Calculated properties

PBE gives a neutral C vacancy (site 2 of 2) in W2C (P-31m) (27-atom cell) an average outward movement of the atoms coordinating the defect site of -0.078 Å and a maximum host-atom displacement of 0.084 Å.
PBE predicts that v_{Nb}^0 in 2H-LiNbS2 (cell size N_atoms = 32) has an average outward movement of the atoms coordinating the defect site of 0.020 Å and a maximum host-atom displacement of 0.114 Å.
LDA predicts that v_{Mg}^0 (site 1 of 2) in Mg2TiGeO6 (No. 146) (cell size N_atoms = 40) has an average outward movement of the atoms coordinating the defect site of 0.097 Å and a maximum host-atom displacement of 0.147 Å.
PBEsol gives Ge_{Si}^0 (6-fold site) in GeSi2N4 (No. 160) (cell size N_atoms = 28) an average outward movement of the atoms coordinating the defect site of 0.059 Å and a maximum host-atom displacement of 0.066 Å.
PBE predicts that Hg_{Te}^0 in Hg2STe (No. 115) (32-atom simulation cell, -0.5% equibiaxial strain parallel to (001)) has an average outward movement of the atoms coordinating the defect site of -0.071 Å and a maximum host-atom displacement of 0.744 Å.
PBE gives a neutral Ni-on-Cu antisite in Ni2Cu (P-3m1) (27-atom cell) an average outward movement of the atoms coordinating the defect site of -0.010 Å and a maximum host-atom displacement of 0.017 Å.
LDA gives Pt_{Pd}^0 in PtPdSe2S2 (No. 14) (cell size N_atoms = 24) an average outward movement of the atoms coordinating the defect site of 0.000 Å and a maximum host-atom displacement of 0.020 Å.
PBE gives v_{Zn}^0 (site 1 of 4) in CdZn4S4Se (No. 8) (cell size N_atoms = 30) an average outward movement of the atoms coordinating the defect site of -0.045 Å and a maximum host-atom displacement of 0.225 Å.
r2SCAN predicts that v_{Te}^0 (site 1 of 5) in Cd4ZnTe5 (No. 8) (cell size N_atoms = 30) has an average outward movement of the atoms coordinating the defect site of -0.416 Å and a maximum host-atom displacement of 0.835 Å.
rVV10 predicts that v_{S}^0 (site 5 of 6) in W2MoS6 (No. 8) (cell size N_atoms = 36) has an average outward movement of the atoms coordinating the defect site of -0.022 Å and a maximum host-atom displacement of 0.092 Å.
PBEsol gives Ge_{Sn}^0 (next to 3 Si and 1 Sn) in Sn3GeSi2 (No. 156) (cell size N_atoms = 24) an average outward movement of the atoms coordinating the defect site of -0.119 Å and a maximum host-atom displacement of 0.144 Å.
PBEsol gives v_{Al}^0 (site 3 of 3) in InAl3O6 (No. 146) (cell size N_atoms = 40) an average outward movement of the atoms coordinating the defect site of 0.199 Å and a maximum host-atom displacement of 0.281 Å.